ordered VS$_{1.5}$Se$_{0.5}$ (P3m1, #156)
functional: GGA-PBE
remark: doubtful
average DOS within approximately ±0.4 eV of the Fermi level: 0.569 states/eV per atom
spin polarisation of the electronic states near the Fermi level: 0.46 %

Rb2PdI6 (Fm-3m), +1.5% uniaxial strain along [111]
functional: HSE06+D3(BJ)
calculated band gap E$_{g}$: 0.38 eV

FePdCo$_{2}$ (I4/mmm, #139), ε$_{biax}$ = +1.2% in the (001) plane
functional: EAM (force field)
elastic strain energy: 0.988 meV/atom
mean in-plane stress (negative in compression): 0.982 GPa

Cd5S4Se (R3m)
functional: GGA-PBE
E$_{form}$: -0.63 eV/atom